{"compound": "InGa₃NAs₃", "space_group": "Pm, monoclinic", "system": "neutral As vacancy (V_As) (next to 2 Ga and 2 In), cell size N_atoms = 32", "method": "r2SCAN+rVV10", "N(E) within ~0.4 eV of E_F [states/eV per atom]": 0.125}
{"compound": "Na16Ba6N", "space_group": "Im-3m", "system": "neutral Ba-on-Na antisite (8-fold site), 46-atom cell", "method": "r2SCAN", "N(E) within ~0.4 eV of E_F [states/eV per atom]": 0.761}
{"compound": "TiRhAl₅", "space_group": "P4/mmm, tetragonal", "system": "neutral Ti vacancy (V_Ti), cell size N_atoms = 28", "method": "mBEEF", "N(E) within ~0.4 eV of E_F [states/eV per atom]": 0.340}
{"compound": "La2SbTe3", "space_group": "P4/nmm", "system": "P substituting for Te (site 1 of 3), 16.7% P", "method": "AM05", "N(E) within ~0.4 eV of E_F [states/eV per atom]": 0.240}